Simulation summary

crystal	space group	case	theory	remark	result
aminated m-HfO2(001) with 3.8 bridging NH2/nm² and 3.8 bridging OH/nm²	-	surface N atom (bonded to H and 2 Hf, and to Cl of the adsorbate; level with the adsorbate-free surface's top heavy atom) beside reacted Cl2 (split into Cl (on Hf) and Cl (on N)), coverage 0.95 per nm²	r2SCAN+rVV10	the surface is metastable, as it has a lower form; other products may be lower	nitrogen–hydrogen bond length 1.02 Å; shortest N-Hf bond distance 2.26 Å; largest bond length d(N–Hf) 2.30 Å; N–Cl(ads) bond length 1.74 Å
bimolecular gas-phase exchange WOF4 + SiCl(CH3)3 → WOClF3 + SiF(CH3)3	-	-	PW6B95-D3(BJ)//ωB97X-D3(BJ)	not checked against measurements	enthalpy of activation at 298 K (singlet pathway, from separated reactants) 51.6 kJ mol⁻¹
interstitial H near the interface of Al2O3 on Ge(001)	-	0.0 Å into the amorphous Al2O3 from interface 2, the lower (001) face of Ge against Al2O3, bonded to 1 O at charge +1, bonded to 1 Ge at charge -1, Fermi level at the VBM of Ge, against H2 molecules	r2SCAN	one site in one model; its depth differs with its charge; not checked against measurements	ΔEf, charge state -1 0.65 eV
reaction Zr(MeCp)2* + H* → Zr(MeCp)* + MeCpH* on Al-terminated D023-ZrAl3(110)	-	MeCpH: 1-methylcyclopentadiene	rev-vdW-DF2	this method missed its lab check; the saddle is only one stage's, and another may be higher; DFT didn't follow the whole path; an earlier saddle may be higher	ETS − EIS, with the reactants adsorbed separately as the initial state 0.72 eV
H/Ge(001)-(2×1), H-covered everywhere but the reaction site	-	reaction SiH3CH3(g) → SiH2CH3* + H* (dissociative adsorption; SiH2CH3 goes to the Ge atom and H to the Sn atom) at the two atoms of one dimer (bare Ge and bare Sn), 2.56 nm² cell	transition-state theory on RPBE//r2SCAN+rVV10	r2SCAN+rVV10 missed its lab check on barriers	log10 of the gas-surface reaction rate in s⁻¹ per free site at a reactant gas pressure of 1 Torr and 300 °C -8.0; log10 of the gas-surface reaction rate in s⁻¹ per free site at a reactant gas pressure of 1 Torr and 400 °C -6.5; log10 of the gas-surface reaction rate in s⁻¹ per free site at a reactant gas pressure of 1 Torr and 500 °C -5.3
gas-phase reaction GaF3 + PH3 → Ga(PH2)F2 + HF	-	-	ωB97M-V//ωB97X-D3(BJ)	-	κ_Eck at 100 °C for the highest-lying TS 2.3; κ_Eck at 200 °C for the highest-lying TS 1.7; κ_Eck at 300 °C for the highest-lying TS 1.4; κ_Eck at 400 °C for the highest-lying TS 1.3
cubic BN (F-43m) doped with Cd on 1.56% of the B sites (1.3×10²¹ cm⁻³)	-	periodic array of neutral dopants, at the undoped r2SCAN lattice, no spin-orbit coupling	r2SCAN	not checked against measurements; one dopant per cell can't show mixed charge states	host-band free-carrier count per dopant 0.00
tantalum(III) nitride (TaN)	No. 187	added Si atom, having taken the site of one N, which it pushed off	r2SCAN	-	q_Bader(Si) -0.02 e; Si magnetic moment 0 μB; defect relaxation volume 21.1 Å³; d_min(Si-N) 1.78 Å
(111)-oriented silicon with its outermost atoms capped 1:1 by CH3	-	Ru atom (in HO2Ru; bonded to H and 2 O, and to C of the surface) of reacted RuO4 (split into HORu (with H from the slab, on C) and 3 × O (on Si)), coverage 0.87 per nm²	PBEsol ΔSCF on r2SCAN+rVV10 geometries	its lab check passed, but had no case like this; its calibration, in a metal, may not carry over; other products may be lower; less sure, as electrons probably drifted into a level that the hole pulls down; less sure for a transition metal in a compound	Ru 3d5/2 BE (vs. E_vac of the adsorbate-free surface, one-point calibration to experiment) 284.90 eV
low quartz (silicon(IV) oxide)	-	B interstitial, net spin 0 μB at charge +3 and 1 μB at charge +2	HISS	one charge is never the lowest (negative U); an unsure charge correction; this method missed its lab check	(3+/2+) charge transition level above the VBM 4.25 eV; (3+/2+) charge transition level below the CBM 4.73 eV
reaction Co(tmeda)Cl2* → CoCl2* + tmeda* on Si-terminated CoSi2(111) precovered with 2.7 N(CH3)2 per nm²	-	1.49 nm² cell, tmeda: tetramethylethylenediamine	RPBE//rev-vdW-DF2	the clean surface was searched harder than the layer; DFT didn't follow the whole path; it binds differently on the clean surface; further bonds break past the saddle; the top lies below the separated reactants or products	transition-state destabilisation relative to the clean surface, both energies referenced to the gas (positive = less stable) 0.68 eV
amorphous In-Ga-Zn oxide (In:Ga:Zn = 10:1:1)	-	O atom (of a hydroxyl; neighbours In at 2.14 Å (which has 5 O), In at 2.20 Å (6 O); H at 0.977 Å; 0.98 Å from the defect) at interstitial H (charge +1; as a hydroxyl; nearest metals In at 2.6 Å, Ga at 2.7 Å, In at 2.7 Å, In at 3.3 Å and In at 3.4 Å)	r2SCAN with half a core hole	such values missed their lab check; a learned potential made the glass; includes a lasting rearrangement of the glass	O K-edge XANES onset shift (same atom, with defect minus without) 1.43 eV; change in oxygen K-edge X-ray absorption centroid energy from that of the same atom without the defect 1.18 eV